{"compound": "Mn4Ni5As4", "space_group": "P-43m", "method": "DFT-r2SCAN", "ΔEf [eV/atom]": -0.3}
{"compound": "sodium thiochromite", "space_group": "R3m", "method": "DFT-r2SCAN", "crystallographic density Dx [g/cm3]": 3.19, "atomisation energy per atom [eV/atom]": 3.87, "expt.": "NaCrS2 (caswellsilverite, R-3m): density 3.3 g/cm³ (calculated from cell, X-ray)"}